First-principles data

Er3Ir2Li in P4/mmm / PBEsol / mean surface energy of the equilibrium morphology: 0.94 J/m² / relative area of the most exposed facet family in the Wulff construction: 39 % / equilibrium crystal shape (ECS) flatness: 1.73 / elongation of the equilibrium crystal habit: 1 / degree of sphericity of the equilibrium crystal habit: 0.89 / E_form (5 nm NP): -0.421 eV atom⁻¹
Co6H in P-3m1 / r²SCAN / mean surface energy of the equilibrium morphology: 1.79 J/m² / relative area of the most exposed facet family in the Wulff construction: 44.8 % / equilibrium crystal shape (ECS) flatness: 1.89 / elongation of the equilibrium crystal habit: 1 / E_form (5 nm NP): 0.191 eV atom⁻¹
copper gallium diselenide (CuGaSe2) in Pna2_1 / r²SCAN+rVV10 / mean surface energy of the equilibrium morphology: 0.59 J/m² / relative area of the most exposed facet family in the Wulff construction: 28 % / equilibrium crystal shape (ECS) flatness: 1.17 / E_form (5 nm NP): -0.447 eV atom⁻¹
BN3Zr4 in R-3m / r²SCAN / mean surface energy of the equilibrium morphology: 1.496 J/m² / relative area of the most exposed facet family in the Wulff construction: 98 % / equilibrium crystal shape (ECS) flatness: 1 / elongation of the equilibrium crystal habit: 1 / degree of sphericity of the equilibrium crystal habit: 0.81 / E_form (5 nm NP): -1.423 eV atom⁻¹
ordered HgSe0.75S0.25 in P-4m2, face: (0 0 1) / r²SCAN / mean surface energy of the equilibrium morphology: 0.15 J/m² / relative area of the most exposed facet family in the Wulff construction: 64 % / equilibrium crystal shape (ECS) flatness: 1.02 / elongation of the equilibrium crystal habit: 1 / E_form (5 nm NP): -0.202 eV atom⁻¹ / A({001})/A_total from the Wulff construction: 32.7 %
ScSnTi in I4/mmm / r²SCAN / mean surface energy of the equilibrium morphology: 1.08 J/m² / relative area of the most exposed facet family in the Wulff construction: 61 % / equilibrium crystal shape (ECS) flatness: 1.438 / elongation of the equilibrium crystal habit: 1 / degree of sphericity of the equilibrium crystal habit: 0.87 / E_form (5 nm NP): -0.369 eV atom⁻¹
Bi2LaNi in P4/nmm, face: (1 1 1) / r²SCAN / mean surface energy of the equilibrium morphology: 0.70 J/m² / relative area of the most exposed facet family in the Wulff construction: 51 % / equilibrium crystal shape (ECS) flatness: 1.008 / elongation of the equilibrium crystal habit: 1 / degree of sphericity of the equilibrium crystal habit: 0.96 / E_form (5 nm NP): -0.478 eV atom⁻¹
C3TaTi5 in C2/m / r²SCAN / mean surface energy of the equilibrium morphology: 2.14 J/m² / equilibrium crystal shape (ECS) flatness: 1.24 / elongation of the equilibrium crystal habit: 1.02 / E_form (5 nm NP): -0.457 eV atom⁻¹
Ag2GeHgTe4 in I-42m / r²SCAN+rVV10 (remark: with most of the surface rearranged) / mean surface energy of the equilibrium morphology: 0.364 J/m² / relative area of the most exposed facet family in the Wulff construction: 36 % / equilibrium crystal shape (ECS) flatness: 1.07 / elongation of the equilibrium crystal habit: 1 / degree of sphericity of the equilibrium crystal habit: 0.95 / E_form (5 nm NP): 0.007 eV atom⁻¹
Ca2Pd3Al in R-3m / PBEsol / mean surface energy of the equilibrium morphology: 1.194 J/m² / relative area of the most exposed facet family in the Wulff construction: 22 % / equilibrium crystal shape (ECS) flatness: 1.01 / elongation of the equilibrium crystal habit: 1 / degree of sphericity of the equilibrium crystal habit: 0.97 / E_form (5 nm NP): -0.634 eV atom⁻¹
AgRh2Zn3 in P4/mmm / r²SCAN+rVV10 / mean surface energy of the equilibrium morphology: 1.827 J/m² / relative area of the most exposed facet family in the Wulff construction: 23 % / equilibrium crystal shape (ECS) flatness: 1.28 / elongation of the equilibrium crystal habit: 1 / degree of sphericity of the equilibrium crystal habit: 0.94 / E_form (5 nm NP): -0.152 eV atom⁻¹
Fe7Ge3 in R-3m / r²SCAN+rVV10 / mean surface energy of the equilibrium morphology: 1.65 J/m² / relative area of the most exposed facet family in the Wulff construction: 32 % / equilibrium crystal shape (ECS) flatness: 1.183 / elongation of the equilibrium crystal habit: 1 / degree of sphericity of the equilibrium crystal habit: 0.94 / E_form (5 nm NP): 0.164 eV atom⁻¹
BaNaSn in Pnma / r²SCAN+rVV10 (remark: with most of the surface rearranged) / mean surface energy of the equilibrium morphology: 0.44 J/m² / relative area of the most exposed facet family in the Wulff construction: 25 % / equilibrium crystal shape (ECS) flatness: 1.155 / elongation of the equilibrium crystal habit: 1.02 / degree of sphericity of the equilibrium crystal habit: 0.93 / E_form (5 nm NP): -0.361 eV atom⁻¹
LiMn2I6 in C2/m / r²SCAN+rVV10 / mean surface energy of the equilibrium morphology: 0.18 J/m² / relative area of the most exposed facet family in the Wulff construction: 31 % / equilibrium crystal shape (ECS) flatness: 1.09 / elongation of the equilibrium crystal habit: 1.13 / degree of sphericity of the equilibrium crystal habit: 0.92 / E_form (5 nm NP): -0.751 eV atom⁻¹
AsScTi in I4/mmm / r²SCAN / mean surface energy of the equilibrium morphology: 1.43 J/m² / relative area of the most exposed facet family in the Wulff construction: 42 % / equilibrium crystal shape (ECS) flatness: 1.202 / elongation of the equilibrium crystal habit: 1 / degree of sphericity of the equilibrium crystal habit: 0.92 / E_form (5 nm NP): -0.902 eV atom⁻¹
magnesium cyanamide (MgCN2) in I-42d / r²SCAN / mean surface energy of the equilibrium morphology: 0.71 J/m² / relative area of the most exposed facet family in the Wulff construction: 40 % / equilibrium crystal shape (ECS) flatness: 1 / elongation of the equilibrium crystal habit: 2.13 / degree of sphericity of the equilibrium crystal habit: 0.883 / E_form (5 nm NP): -0.584 eV atom⁻¹
F6NpTl2 in C2/c / r²SCAN / mean surface energy of the equilibrium morphology: 0.215 J/m² / relative area of the most exposed facet family in the Wulff construction: 41 % / equilibrium crystal shape (ECS) flatness: 1.01 / elongation of the equilibrium crystal habit: 1.53 / degree of sphericity of the equilibrium crystal habit: 0.91 / E_form (5 nm NP): -3.087 eV atom⁻¹
Fe4Ni5 in I4/mmm / r²SCAN / mean surface energy of the equilibrium morphology: 2.42 J/m² / equilibrium crystal shape (ECS) flatness: 1.04 / elongation of the equilibrium crystal habit: 1 / degree of sphericity of the equilibrium crystal habit: 0.95 / E_form (5 nm NP): 0.119 eV atom⁻¹
Ti2VC3 in P-3m1 / r²SCAN / mean surface energy of the equilibrium morphology: 1.542 J/m² / relative area of the most exposed facet family in the Wulff construction: 100 % / equilibrium crystal shape (ECS) flatness: 1 / elongation of the equilibrium crystal habit: 1 / degree of sphericity of the equilibrium crystal habit: 0.81 / E_form (5 nm NP): -0.702 eV atom⁻¹
La2O5Sr2 in Cmcm / r²SCAN / mean surface energy of the equilibrium morphology: 0.78 J/m² / relative area of the most exposed facet family in the Wulff construction: 43 % / equilibrium crystal shape (ECS) flatness: 1.11 / elongation of the equilibrium crystal habit: 1.071 / degree of sphericity of the equilibrium crystal habit: 0.87 / E_form (5 nm NP): -3.194 eV atom⁻¹
BSTa2 in P6_3/mmc / PBEsol / mean surface energy of the equilibrium morphology: 1.986 J/m² / relative area of the most exposed facet family in the Wulff construction: 36 % / equilibrium crystal shape (ECS) flatness: 1.5 / elongation of the equilibrium crystal habit: 1 / degree of sphericity of the equilibrium crystal habit: 0.90 / E_form (5 nm NP): -0.695 eV atom⁻¹
Al3Ca2Ge in Cm / r²SCAN / mean surface energy of the equilibrium morphology: 0.752 J/m² / relative area of the most exposed facet family in the Wulff construction: 23 % / equilibrium crystal shape (ECS) flatness: 1.22 / elongation of the equilibrium crystal habit: 1.06 / degree of sphericity of the equilibrium crystal habit: 0.93 / E_form (5 nm NP): -0.251 eV atom⁻¹
TaGa in P4/mmm / r²SCAN+rVV10 / mean surface energy of the equilibrium morphology: 1.89 J/m² / equilibrium crystal shape (ECS) flatness: 1 / elongation of the equilibrium crystal habit: 1.12 / degree of sphericity of the equilibrium crystal habit: 0.91 / E_form (5 nm NP): 0.082 eV atom⁻¹
CuMg3Pd in P2_13 / r²SCAN+rVV10 / mean surface energy of the equilibrium morphology: 1.189 J/m² / relative area of the most exposed facet family in the Wulff construction: 30 % / equilibrium crystal shape (ECS) flatness: 1 / elongation of the equilibrium crystal habit: 1 / degree of sphericity of the equilibrium crystal habit: 0.98 / E_form (5 nm NP): -0.104 eV atom⁻¹